{"compound": "CdZnPt2F12", "space_group": "P-1", "system": "-3% biaxial strain in the (001) plane", "method": "PBE+rVV10L", "remark": "doubtful", "electron effective mass [m0]": 2.44}
{"compound": "InGa2Al2As5", "space_group": "Cm", "system": "-1% biaxial strain in the (001) plane", "method": "r²SCAN", "electron effective mass [m0]": 0.09}
{"compound": "InAl3N4", "space_group": "P3m1", "method": "PBEsol", "electron effective mass [m0]": 0.26}
{"compound": "Sc2HgS4", "space_group": "P-42m", "method": "r²SCAN", "electron effective mass [m0]": 0.29}
{"compound": "HfSiC2", "space_group": "P3m1", "system": "+2% strain along [0001], no Poisson relaxation", "method": "AM05", "electron effective mass [m0]": 0.37}
{"compound": "LaYSc2O6", "space_group": "Pm", "method": "PBEsol", "electron effective mass [m0]": 1.07}
{"compound": "ScBi2FeO6", "space_group": "R3", "method": "PBEsol", "remark": "doubtful", "electron effective mass [m0]": 3.40}
{"compound": "SnTiBa2O6", "space_group": "P4/mmm", "method": "r²SCAN", "remark": "doubtful", "electron effective mass [m0]": 0.73}
{"compound": "ZnCdSi2O6", "space_group": "R3", "system": "+3% equibiaxial strain in (0001)", "method": "r²SCAN", "electron effective mass [m0]": 0.31}
{"compound": "kyanite (Al2SiO5)", "space_group": "P-1", "method": "mBJ", "electron effective mass [m0]": 0.45}
{"compound": "TiZrBa2O6", "space_group": "Fm-3m", "system": "-1.5% strain along [111], no Poisson relaxation", "method": "r²SCAN", "remark": "doubtful: the result may have an error that comes from the set-up or the analysis", "electron effective mass [m0]": 0.64}
{"compound": "SnHfSr2O6", "space_group": "P4/mbm", "method": "PBEsol", "electron effective mass [m0]": 0.37}